| Crystal | Space group | Case | Theory | Remark | Result |
|---|---|---|---|---|---|
| Ta | Im-3m | step along [1-10] on the (110) surface, unreconstructed, one layer high, from the vicinal (5 5 -2) surface with terraces 8.2 Å wide, mean over the Ta atoms with 10 neighbours within 3.41 Å | PBEsol | - | displacement u_⊥ from the bulk lattice site (normal to the vicinal plane, positive outwards) -0.10 Å; average change from bulk in the lengths of bonds to neighboring atoms -1.6 %; occupied d-band center relative to the Fermi level -1.57 eV |
| low-density amorphous InGaZnO₄ (5.24 g/cm³) | - | O atom (bonded to 1 Ga and 3 Zn at 1.79 to 2.09 Å), quenched structure 8, no defects | r2SCAN with semicore states | such values missed their lab check; a learned potential made the glass | ¹⁷O quadrupole coupling constant (C_Q) -3.08 MHz |
| an O vacancy near the interface of SiO2 on Si3N4 | - | 4.0 Å into the amorphous SiO2 from interface 1, at a site bonded to 2 Si | HSE06 | one site in one model | integrated spin density in charge state 0 0.00 μ_B; minimum silicon–silicon separation across the vacancy in the 0 charge state 2.35 Å |
| amorphous In-Ga-Zn oxide (In:Ga:Zn = 4:2:3) | - | Zn atom (bonded to 5 O; 3.26 Å from the defect) at interstitial H (charge +1; as a hydroxyl; nearest metals Ga at 2.5 Å, In at 2.5 Å, In at 2.6 Å, Ga at 2.7 Å and In at 2.8 Å) | r²SCAN | not checked against measurements; a learned potential made the glass; without the cell's charged background, about 0.2 eV higher per unit of positive charge; with the core hole its sign may differ | initial-state ΔBE(Zn 1s) vs. the Zn mean in the defect-free film -0.67 eV; Zn 1s binding energy shift in the initial-state approximation, relative to the same atom without the defect 0.20 eV |
| surface reaction cyclo[C(CCH)CHCHCHCH](ads) → cyclo[C(CCH)CCHCHCH](ads) + H(ads) on CoAl(110) with mixed Al/Co termination | - | - | rev-vdW-DF2 | - | breaking C-H bond distance at the TS 1.68 Å; ν_imag of the transition state (magnitude, slab frozen) 738 cm^-1; net Bader charge of the adsorbate at the transition state -1.94 e; ZPE(TS) − ZPE(reactant state) -0.14 eV |
| bare Cu(111) versus methylated amorphous SiO2 (a model of SiOCH), with 2.8 Si-CH3 and 1.4 OH per nm² | - | initial uptake of RuO4 after the inhibitor benzenethiol (100 Pa; a full layer wherever it stays), precursor at 10 Pa | transition-state theory on r2SCAN+rVV10 (no better than guessing on published processes) | this method missed its lab check on sticking probabilities; first steps on ideal surfaces, not a film's selectivity; one patch of a glass that a learned potential made; the slab may have a lower form; this approach missed its lab check on selectivity; uptake on SiOCH may be too low | base-10 logarithm of the uptake rate on Cu(111) relative to SiOCH at 150 °C 7.7; base-10 logarithm of the uptake rate on Cu(111) relative to SiOCH at 250 °C 6.3; base-10 logarithm of the uptake rate on Cu(111) relative to SiOCH at 350 °C 5.3 |
| w-AlN:Sc with Sc at 20.8% of cation sites | - | cell and ions relaxed to zero stress, one Al₃₈Sc₁₀N₄₈ SQS cell, single ferroelectric domain | HSE06 | - | 33 component of the piezoelectric stress tensor e 2.08 C/m²; 31 component of the piezoelectric stress tensor e -0.69 C/m²; 15 component of the piezoelectric stress tensor e -0.28 C/m²; effective thin-film piezoelectric coefficient e31,f -1.67 C/m² |
| dissociation of Al(CH₃CH(CH₃)O)I2* into AlI₂* and CH₃CH(CH₃)O* on Al-terminated γ-TiAl(110) | - | - | r2SCAN+rVV10//rev-vdW-DF2 | the same calculation in rev-vdW-DF2 missed its lab check; the slab's lower magnetic state isn't used | E_a from the adsorbed reactant 0.90 eV; transition-state energy referenced to the vapour-phase reactant -2.11 eV |